First-principles data

## Au8Sn in I4/mmm
PET-OMAD-S (machine-learned potential) results
bulk modulus: 142 GPa

## orthorhombic LaZnAl (100) in Imm2, thickness t = 6.9 Å
PET-MAD-S 1.6 (machine-learned potential) results
surface energy: 1.19 J m⁻²

## monoclinic ordered In<sub>2</sub>SSe<sub>1.5</sub>Te<sub>0.5</sub> in Pm, 2D sheet, 2 layers thick
HSE06+D3 results
remark: doubtful
VBM depth below vacuum: 6.22 eV

## hexagonal Ta<sub>2</sub>AgAl<sub>3</sub> (10-10) in P6<sub>3</sub>/mmc, thickness t = 4.5 Å
DFT-r2SCAN results
DOS within ~0.2 eV of E<sub>F</sub>: 0.879 states/eV per atom

## cubic RhPS in P2<sub>1</sub>3
DFT-PBEsol results
atomic volume: 14.7 Å^3/atom

## rhombohedral CaPdCuZn in R3m
vdW-DF-C09 results
DOS within ~0.2 eV of E<sub>F</sub>: 0.404 states/eV per atom
Fermi velocity averaged over the Fermi surface: 7.882 10⁵ m/s

## Sn4Ge4S3Se5 in Pm, Sb substituting for Se (site 4 of 5), 1 in 10
DFT-HSE06 results
remark: doubtful: it includes the strain energy of another functional's geometry
substitutional energy: 1.87 eV

## trigonal VSi<sub>2</sub> in P3<sub>2</sub>12, Zr at the vanadium position, 1 of 9 replaced
AM05 results
remark: doubtful: it includes the strain energy of another functional's geometry
substitutional energy: 0.64 eV

## Bi3Te2S in P-3m1, Cd substituting for Bi (next to 6 Te), 16.7% Cd
r²SCAN+D3(BJ) results
a-axis length: 4.254 angstrom
c-axis length: 23.58 angstrom
avg. dopant–NN distance (6 neighbors): 2.994 angstrom
change in cell volume per atom: -4.196 %

## cubic TaO (110) in Pm-3m, thickness t = 6.9 Å
DFT-r2SCAN results
DOS within ~0.2 eV of E<sub>F</sub>: 0.528 states/eV per atom

## PdSn in P63/mmc, (10-10) surface, 3.5 Å film
PET-MAD-S 1.6 (machine-learned potential) results
surface energy: 1.01 J m⁻²

## TaCoNiSi3 in R3m, (11-20) surface, 5.8 Å film
MACE-MPA-0 (machine-learned potential) results
surface energy: 1.78 J m⁻²

## TaNbAsP in P1, Mo substituting for Nb (next to 2 As and 4 P), 1 in 12
DFT-PBEsol results
a-axis length: 3.368 angstrom
unit-cell edge length b: 3.362 angstrom
c-axis length: 17.37 angstrom
avg. dopant–NN distance (6 neighbors): 2.535 angstrom
change in cell volume per atom: -0.301 %

## triclinic CrZnSF<sub>5</sub> in P1, Hg at the Zn position (4-fold site), 1 of 4 replaced
DFT-r2SCAN results
a-axis length: 6.060 angstrom
unit-cell edge length b: 7.043 angstrom
c-axis length: 7.198 angstrom
avg. dopant–NN distance (4 neighbors): 2.334 angstrom
change in cell volume per atom: 1.095 %

## monoclinic La<sub>2</sub>ScAlO<sub>6</sub> in P2<sub>1</sub>/c, Pb at the Al position, 1 of 4 replaced
DFT-HSE06 results
calculated width of the largest electronic gap close to E<sub>F</sub>: 2.523 eV
calculated electronic gap between occupied and empty levels: 0.730 eV
total spin moment per cell: 1 μB
maximum local spin moment: 0.233 μB

## Pb5Sn2S7 in P-1, (001) surface, 9.2 Å film
DFT-HSE06 results
VBM depth below vacuum: 4.94 eV

## orthorhombic SrHN (001) in Cmcm, thickness t = 16.3 Å
DFT-r2SCAN results
E<sub>vac</sub> − E<sub>CBM</sub>: 1.07 eV

## Sc4InBiN2 in P-6m2
DFT-PBEsol results
DOS within ~0.4 eV of E<sub>F</sub>: 0.480 states/eV per atom

## monoclinic HfTi<sub>4</sub>C<sub>2</sub>N<sub>3</sub> (001) in C2/m, thickness t = 19.3 Å
DFT-HSE06 results
DOS within ~0.2 eV of E<sub>F</sub>: 0.249 states/eV per atom

## tetragonal Y<sub>2</sub>Co<sub>2</sub>Ga in P4/mbm, neutral Co monovacancy, 30-site supercell
DFT-r2SCAN results
displacement d<sub>max</sub> of the most displaced host atom: 0.165 angstrom

## monoclinic Ba<sub>2</sub>SrWO<sub>6</sub> (010) in C2/m, thickness t = 12.0 Å
rMS-RPBEl results
E<sub>vac</sub> − E<sub>CBM</sub>: 1.69 eV

## tetragonal Y<sub>2</sub>ZrSb<sub>3</sub> (100) in I4/mmm, thickness t = 8.5 Å
DFT-PBEsol results
calculated bandgap energy: 0.00 eV

## La2PdNiSb2 in P-6m2, (11-20) surface, 6.7 Å film
DFT-r2SCAN results
VBM depth below vacuum: 3.83 eV

## FrRuF6 in R-3m, neutral F interstitial, 24-atom cell
r²SCAN+D3(BJ)-ATM results
total spin moment per cell: 10 μB
maximum local spin moment: 1.839 μB